At the a learned potential, quasi-harmonic to first order, on a structure that the potential relaxed and DFT didn't level, Sc$_{3}$O (No. 164) shows a thermal expansion along c at 300 K by a learned potential of 16.0 10⁻⁶/K.